DFT results

In3AlN2AsP in P1 was studied in PET-OMat-S (machine-learned potential), where its energy of mixing from In3AlN2As2 and In3AlN2P2 in the Pm structure equals 3.365 meV/atom.